Calculated properties

HISS gives a (100)-oriented surface of TaB2 (I4_1/amd, #141) (6.4 Å thick) a density of states within about 0.2 eV of the Fermi energy of 0.105 states/eV per atom.
r2SCAN gives a neutral antimony vacancy (site 1 of 2) in Ga2Al2As3Sb (Cm, #8) (48-atom supercell) an average outward displacement of the defect's nearest neighbors of -0.393 Å and a greatest distance moved by any host atom of 0.606 Å.
HSE06 predicts that a (100)-oriented surface of Ag2HgGeSe4 (I-42m, #121) (5.9 Å thick) has an IP of 6.27 eV.
BEEF-vdW predicts that K substituting for Ba (site 2 of 2) in Ba6NO3F2 (C2/m) (1 in 18) has a density of states within about 0.4 eV of the Fermi energy of 0.167 states/eV per atom.
HSE06 predicts that Sb substituting for Sn (site 3 of 4) in SnGeTe2 (Cm) (1 in 12) has a calculated largest gap near E_F of 0.491 eV and a calculated electronic gap between occupied and empty levels of 0.000 eV.
EV93 predicts that the (100) surface of MgLaRhGe2 (I-4m2) (8.3 Å film) has a density of states within about 0.2 eV of the Fermi energy of 0.568 states/eV per atom.
MS0 gives a (11-20)-oriented surface of Pb2SnSeTe2 (P3m1, #156) (6.7 Å thick) an IP of 4.67 eV.
HSE06 predicts that IrCuB (Fdd2, #43) (remark: doubtful: it includes the strain energy of another functional's geometry) has a formation enthalpy of -0.27 eV/atom.